DFT results

| Crystal | Space group | Case | Functional | Displacement of surface platinum atoms away from the middle of the slab [Å] |
|---|---|---|---|---|
| GdPtSb | F4̄3m | (100)-oriented surface, half a layer of Pt termination above GdSb | DFT (r2SCAN) | -0.61 |